DFT results

the gas-phase reaction MoH2Cp2 + SiCl(OSiH3)3 → MoH2CpCl + Si(OSiH3)3(cyclo[CHCHCHCHCH]), second reactant: a molecular model of a chloride; surface modeled: silica by transition-state theory with Eckart tunneling on PBE0-D3(BJ)//ωB97X-D3(BJ) (remark: not checked against measurements) => common logarithm of the high-pressure limiting rate coefficient in cm³ molecule⁻¹ s⁻¹ at 100 °C -43.4, common logarithm of the high-pressure limiting rate coefficient in cm³ molecule⁻¹ s⁻¹ at 200 °C -37.9, common logarithm of the high-pressure limiting rate coefficient in cm³ molecule⁻¹ s⁻¹ at 300 °C -34.2, common logarithm of the high-pressure limiting rate coefficient in cm³ molecule⁻¹ s⁻¹ at 400 °C -31.6
the gas-phase ligand exchange SiH2Cl2 + Si(CH3)3(N(CH3)2) → SiHCl2N(CH3)2 + SiH(CH3)3 by transition-state theory with Eckart tunneling on PW6B95-D3(BJ)//ωB97X-D3(BJ) (remark: not checked against measurements; part of the path wasn't followed, so the barrier may be higher) => common logarithm of the high-pressure limiting rate coefficient in cm³ molecule⁻¹ s⁻¹ at 100 °C -28.9, common logarithm of the high-pressure limiting rate coefficient in cm³ molecule⁻¹ s⁻¹ at 200 °C -26.3, common logarithm of the high-pressure limiting rate coefficient in cm³ molecule⁻¹ s⁻¹ at 300 °C -24.6, common logarithm of the high-pressure limiting rate coefficient in cm³ molecule⁻¹ s⁻¹ at 400 °C -23.3
gas-phase silylation MoH2Cp2 + Si2Cl6 → MoH(SiCl3)Cp2 + SiHCl3 by transition-state theory with Eckart tunneling on r2SCAN-D4//ωB97X-D3(BJ) (remark: not checked against measurements; part of the path wasn't followed, so the barrier may be higher) => common logarithm of the high-pressure limiting rate coefficient in cm³ molecule⁻¹ s⁻¹ at 100 °C -27.5, common logarithm of the high-pressure limiting rate coefficient in cm³ molecule⁻¹ s⁻¹ at 200 °C -25.1, common logarithm of the high-pressure limiting rate coefficient in cm³ molecule⁻¹ s⁻¹ at 300 °C -23.6, common logarithm of the high-pressure limiting rate coefficient in cm³ molecule⁻¹ s⁻¹ at 400 °C -22.4
vapor-phase protolysis VOCl3 + (CH3)3CNH2 -> VO((CH3)3CNH)Cl2 + HCl by transition-state theory with Eckart tunneling on PW6B95-D3(BJ)//ωB97X-D3(BJ) (remark: the same calculation in ωB97M-V missed its lab check on rates) => common logarithm of the high-pressure limiting rate coefficient in cm³ molecule⁻¹ s⁻¹ at 100 °C -21.4, common logarithm of the high-pressure limiting rate coefficient in cm³ molecule⁻¹ s⁻¹ at 200 °C -20.1, common logarithm of the high-pressure limiting rate coefficient in cm³ molecule⁻¹ s⁻¹ at 300 °C -19.3, common logarithm of the high-pressure limiting rate coefficient in cm³ molecule⁻¹ s⁻¹ at 400 °C -18.6